formula, symmetry, system, theory, electronic DOS in a window of about ±0.4 eV centered on the Fermi energy [states/eV per atom]
triclinic Nb₂Se₃, P1̄, "neutral Va_Se (3-fold site), calculated in a cell of 30 atoms", DFT-PBE, 0.513
tetragonal Au₂LaSi₂, I4/mmm, -, DFT-PBE, 0.291